Calculated properties

compound  case  method  remark  vertical ionization potential [eV]  adiabatic ionisation potential (AIP) [eV]  VEA [eV]  adiabatic EA [eV]  vertical detachment energy of the anion [eV]
gaseous ZrOF2  name: difluorooxozirconium  r²SCAN-D4//ωB97X-D3(BJ)  not checked against measurements  11.13  10.32  1.52  1.66  1.73